Simulation summary

DFT (PBEsol) predicts that a (10-10) film of gallium antimonide (approx. thickness 8 Å, P instead of the outermost Sb) has a mean nearest-neighbour distance of 2.418 angstrom, a vertical distance between the top and bottom atoms of 4.715 angstrom and a nearest-neighbour separation between a substitutional atom and the host film of 2.277 angstrom.